A sheet of CdCl2 (R-3m) (1 layer) was studied in HSE06@PBE, where its IP equals 8.94 eV.
Within DFT (PBEsol), a Pd dopant on a Li site (Pd(Li)) in Cu3Au-type Au3Li (25% Pd) is found to have an average DOS within approximately ±0.4 eV of the Fermi level of 0.282 states/eV per atom.
Within SevenNet-0 (machine-learned potential), a neutral vacant Ga site (Va(Ga)) (site 3 of 5) in Ga5As4Sb (No. 8) (30-atom cell, from the pure elements) is found to have a formation energy E_f of 0.91 eV.
Within DFT (PBE), neutral antisite B on the P sublattice (B(P)) (site 2 of 2) in B3N2P (No. 8) (36-atom cell, from the pure elements) is found to have a formation energy E_f of -0.06 eV.
A thin film exposing the (001) face of W2MoSi6 (about 10 Å thick ({100} on the underlying tetragonal axes)) was studied in r2SCAN meta-GGA, where its electron work function equals 4.98 eV.
Within DFT (PBEsol), a neutral vacant Ag site (Va(Ag)) in silver hydrogen fluoride (No. 166) (52-atom cell) is found to have a total spin moment ms of the cell of 1 μ_B and a max. atomic spin moment ms of 0.076 μ_B.
the Re2C (10-10) surface (No. 194) (5.0 Å film) was studied in DFT (PBEsol), where its electron work function equals 4.66 eV.
An Al dopant on a Si site (Al(Si)) in Ru4Ge3Si (No. 146) (1 in 4) was studied in r2SCAN meta-GGA, where its calculated energy gap between occupied and unoccupied states equals 0.000 eV.
Cd3HgTe4 (No. 215) was studied in DFT (PBEsol), where its elastic-constant Debye temperature TD equals 152.3 K.
MoSSe (No. 164) was studied in PET-MAD-S 1.6+D3(BJ) (machine-learned potential), where its enthalpy of formation equals -0.90 eV/atom.
Within DFT (PBEsol), the Pb4SSeTe2 (010) surface (No. 12) (11.0 Å film) is found to have a specific surface energy of 0.46 J/m².
A neutral vacant Ti site (Va(Ti)) in Sc2AgTiN4 (No. 187) (32-atom cell, from the pure elements) was studied in PET-OMAD-S (machine-learned potential), where its formation energy E_f equals 7.44 eV.
Within HSE06+D3(BJ), the Ga5PAs4 (11-20) surface (No. 160) (6.0 Å film) is found to have a calculated minimum vertical band gap of 1.216 eV. In experiments on GaP0.2As0.8 (alloy, F-43m), the band gap is 1.67 eV (polycrystal, 1e+17 carriers per cm³, 300 K, direct, electroreflectance).
Within DFT (PBE), the (001) surface of rock-salt HfN (Fm-3m) (13.6 Å film) is found to have an electron work function of 2.23 eV. Measurements on HfN (Fm-3m) find a work function of 3.7 eV.
the Ga2AlP3 (11-20) surface (No. 156) (5.8 Å film) was studied in HSE06@PBE, where its IP equals 6.00 eV.
InGaO2 (R3m) was studied in DFT-LDA (remark: doubtful: the gap is so narrow that the bands may be crossed or inverted), where its calculated minimum vertical band gap equals 0.151 eV.